tetragonal AuInTe2 [No. 115]; r2SCAN+rVV10; elastic shear modulus 14 GPa; Young's modulus of elasticity 39 GPa
monoclinic Sr6Sn2O [No. 14]; DFT (r2SCAN); volume 33 Å³/atom
monoclinic Cr22VReO72 [No. 8]; r2SCAN+rVV10; magnetic moment per atom 0.0 μB per atom
trigonal IrSnGe3 [No. 152]; DFT (r2SCAN); bulk modulus K 111 GPa
monoclinic MnAg3Au2 [No. 12], (310) facet; DFT (r2SCAN); surface energy γ 1.0 J m⁻²
rhombohedral MoOs2Ir2 [No. 166]; DFT (LDA); bulk modulus K 391 GPa
orthorhombic HfTi2Al [No. 63]; DFT (r2SCAN); formation energy per atom -0.3 eV/atom
NaLaCO4 [Pnma]; r2SCAN+rVV10; theoretical density 4.96 g/cm³; energy relative to the most stable decomposition products 117 meV/atom; cohesive energy Ec 5.95 eV/atom
monoclinic Eu3IrC4 [No. 12]; r2SCAN+rVV10; volume 17 Å³/atom
orthorhombic Pr2CuO4 [No. 64]; DFT (r2SCAN); formation energy per atom -2.8 eV/atom
tetragonal LaNi3Ge3 [No. 129], (105) facet, no spin; DFT (r2SCAN); work function φ 4.2 eV
tetragonal BaLaAlTiO6 [No. 100], (100) facet; DFT (PBEsol); ionization energy 5.9 eV
tetragonal TaGeSb [No. 129]; revTPSS; magnetic moment per atom 0.0 μB per atom
trigonal CaAs2O6 [No. 162]; DFT (r2SCAN); volume 11 Å³/atom
rhombohedral NbTe2 [No. 167]; r2SCAN+D4; magnetic moment per atom 0.0 μB per atom
orthorhombic InVI3 [No. 63]; r2SCAN+U (remark: the magnetic order is undecided); magnetic moment per atom 0.0 μB per atom
TlV4S8 [R3m]; DFT (r2SCAN); formation energy per atom -1.0 eV/atom
wurtzite AlAs [P63mc]; a search for surface states (r2SCAN) (remark: may differ on a face or cut of like energy); theoretical surface Eg with a semi-local functional 1.83 eV
tetragonal Hg2AuAlS4 [No. 121]; DFT (r2SCAN); formation energy per atom -0.5 eV/atom
orthorhombic Sr5Mg24Ge18 [No. 65]; DFT (LDA); theoretical density 3.75 g/cm³; energy relative to the most stable decomposition products 29 meV/atom; density of states at the Fermi level 0.23 per eV per atom
ErCo3Si2 [Imma]; DFT (r2SCAN); formation energy per atom -0.6 eV/atom
triclinic Cu12Cd6Si5As2Te11S12 [No. 1]; r2SCANh (remark: with spin-orbit coupling); energy relative to the most stable decomposition products 91 meV/atom
hexagonal Ca2Ni9B [No. 191]; DFT (r2SCAN); theoretical density 6.68 g/cm³; energy relative to the most stable decomposition products 1 meV/atom; cohesive energy Ec 4.53 eV/atom; density of states at the Fermi level 0.65 per eV per atom
cubic Ce4Ir3 [No. 220]; DFT (r2SCAN); theoretical density 11.26 g/cm³; energy relative to the most stable decomposition products 3 meV/atom; cohesive energy Ec 6.09 eV/atom; density of states at the Fermi level 1.39 per eV per atom